DFT results

single-layer SnS in contact with Tl (0001); r2SCAN+rVV10 with HSE06 band edges (remark: this method failed a lab check: a barrier's change between two contacts, against spectra); Schottky barrier Φ_n: 0.635 eV; Schottky barrier Φ_p: 1.50 eV
Mn2Au (110) on a GaGeTe (0001) substrate; r2SCAN+rVV10 with HSE06 band edges (remark: this method failed a lab check: a barrier's change between two metals on one substrate); Schottky barrier Φ_n: 0.192 eV; Schottky barrier Φ_p: 0.612 eV